Simulation summary

SCAN+rVV10 run on triclinic ordered Al2STe0.5Se1.5 in P1 finished: average electron effective mass = 0.38 m₀
DFT-HSE06 run on monoclinic ordered In0.75Al0.25Sb0.625As0.375 in Cm finished: average electron effective mass = 0.04 m₀
SCAN run on rhombohedral Te2P2Se in R-3m (remark: doubtful: the gap is so narrow that the bands may be inverted) finished: average electron effective mass = 0.07 m₀
AM05+U+SOC run on monoclinic H4CuO2Br2 in C2/m (remark: not the ground state; doubtful) finished: average electron effective mass = 1.56 m₀
DFT-r2SCAN run on triclinic ordered Na0.75Li0.25HSe in P1 finished: average electron effective mass = 0.39 m₀
r2SCAN+D3(BJ) run on monoclinic HfZrPtSe3STe2 in Cm (remark: doubtful) finished: average electron effective mass = 2.14 m₀
r2SCAN+rVV10 run on Mg2Zn3S4Se in Imm2 finished: average electron effective mass = 0.21 m₀
DFT (LDA) run on orthorhombic ordered ZnTe0.75Se0.25 in Amm2 finished: average electron effective mass = 0.09 m₀
DFT-HSE06 run on monoclinic KRbLaYTe2S2 in P2/m (remark: doubtful) finished: average electron effective mass = 0.47 m₀
DFT-HSE06 run on cubic Na6OTe2 in Fm-3m finished: average electron effective mass = 0.20 m₀
rVV10 run on triclinic ordered ScClI1.5Br0.5 in P1 (remark: doubtful) finished: average electron effective mass = 1.46 m₀
DFT-HSE06 run on hexagonal ordered LiCaP0.5As0.5 in P-6m2 finished: average electron effective mass = 0.46 m₀
vdW-DF3-opt2 run on tetragonal ordered Ba0.5Ca0.5WO4 in I-4 (remark: doubtful) finished: average electron effective mass = 2.08 m₀
DFT-r2SCAN run on monoclinic scandium orthovanadate in P2/c finished: average electron effective mass = 3.31 m₀
v2-sregTM run on trigonal LuInW2O8 in P-3m1 (remark: doubtful) finished: average electron effective mass = 1.28 m₀
DFT-r2SCAN run on K2CdThS4 in P2/m finished: average electron effective mass = 0.74 m₀
r2SCAN+SOC run on orthorhombic ordered SrSe0.25Te0.75 in Cmmm (remark: doubtful) finished: average electron effective mass = 0.36 m₀
r2SCAN+D3(BJ) run on triclinic Al2Ti4O11 in P-1 (remark: doubtful) finished: average electron effective mass = 2.65 m₀
DFT-r2SCAN run on SrMn2F6 in P-31m finished: average electron effective mass = 0.54 m₀
DFT-PBEsol run on Ba2AuAs in R3m finished: average electron effective mass = 0.37 m₀
r2SCAN+D3(BJ) run on Sb3AlSe2S2Te2 in Cm finished: average electron effective mass = 0.34 m₀
optB88-vdW run on orthorhombic Lu2S2Te in Immm finished: average electron effective mass = 0.33 m₀
vdW-DF3-opt2 run on Zn2ZrO4 in Imma finished: average electron effective mass = 0.33 m₀
DFT-PBEsol run on InGa2P2As in P1 finished: average electron effective mass = 0.06 m₀